According to HSE06, an O interstitial near the Al2O3/GaN(0001) interface (3.8 Å into a-Al2O3 from interface 1, Ga-face GaN(0001)/a-Al2O3, bonded to 2 Al + 1 O for q = 0, to 3 Al for q = -2) (remark: one site in one model; a metastable level; this method missed its lab check) has an Et − Ev (0/-1), GaN of 1.36 eV, a trap depth below the GaN conduction band edge, 0/-1 transition of 1.85 eV, a (0/-1) charge transition level above the VBM of amorphous Al2O3 of 2.18 eV, a trap level (0/-1) below EC of a-Al2O3 of 3.26 eV, an Et − Ev (-1/-2), GaN of 0.88 eV and a trap depth below the GaN conduction band edge, -1/-2 transition of 2.33 eV.

At the level of a mean-field microkinetic model on RPBE//rev-vdW-DF2 (worse than guessing on published processes), thermal ALD of MoSi2 on Si-terminated hexagonal MoSi2(10-11) from Mo(N(CH3)2)4, then SiH3Cl (doses: 10 Pa for 2 s then 100 Pa for 10 s, with 5 s purges) (remark: this model missed its lab check; growth from the precursor alone may be false; the model has no sink for the precursor's carbon, so any that stays limits growth; saturation is unsure, as dense layers rebuild the surface; no growth of MoSi2; that may be false, as this functional puts deposition too far uphill) shows a net GPC (Mo, 100 °C) of 0.00 atoms/nm², a net GPC (Si, 100 °C) of 0.00 atoms/nm², a net GPC (Mo, 200 °C) of 0.00 atoms/nm², a net GPC (Si, 200 °C) of 0.00 atoms/nm², a net GPC (Mo, 300 °C) of 0.00 atoms/nm² and a net GPC (Si, 300 °C) of 0.00 atoms/nm².

At the r2SCAN level, Er on Ga's site in GaAl3P4 in P-43m (an ordered alloy) shows a Bader charge of the Er atom in charge state 0 of 1.77 e.

At the DD-PBE0 level, O_i in a-In-Ga-Zn-O (In:Ga:Zn = 1:3:6) (averaged across sites) (remark: a learned potential made the glass; not checked against measurements; it may sooner change its charge at some sites; a lower hop is often missed) shows a lowest single-hop barrier (charge -2, the spare oxide ion moves on) of 0.81 eV.

At the HISS level, an interstitial H atom in BN in F-43m, #216 (μ_tot(q = 0) = 1 μB, μ_tot(q = -1) = 0 μB, q = -1 in a metastable atomic configuration) (remark: this method missed its lab check) shows a charge-state transition level (0/-1) referenced to the VBM of 5.70 eV and a charge-state transition level (0/-1) under the CBM of 0.95 eV.

According to HSE06-D3(BJ)//r2SCAN+rVV10, the reaction Al(CH3COO)2* + F* + CH3COOH(g) → Al(CH3COO)3* + HF(g) at a top Al atom (originally bonded to 3 O and 3 F) on fluorinated α-Al2O3(0001), with 15.3 F per nm² (1.37 nm² cell) (remark: not checked against measurements) has an energy of reaction for ligand uptake of -0.11 eV.

At the r2SCAN level, polar orthorhombic (Pca21) ZrO2 with Ho on 6.25% of the cation sites and compensating vacancies on 1.56% of the O sites (stress-free, one quasi-random Zr30Ho2O63 cell) (remark: not checked against measurements) shows a lattice parameter a of 5.296 angstrom, a lattice parameter b of 5.088 angstrom and a lattice constant c of 5.125 angstrom.

According to rev-vdW-DF2, SiI2 adsorbed on the Si-terminated NbSi2(10-12) surface precovered with 15.6 Si atoms/nm² (periodic surface cell of 1.53 square nanometres) (remark: this method missed its lab check on clean surfaces; the surface itself rearranges; the layer rearranges into a lower form than its reference; an adsorbed state may be short-lived; the layer has a lower arrangement that the search missed; the layer is metastable) has an adsorption energy E_ads (negative = bound) of -2.56 eV.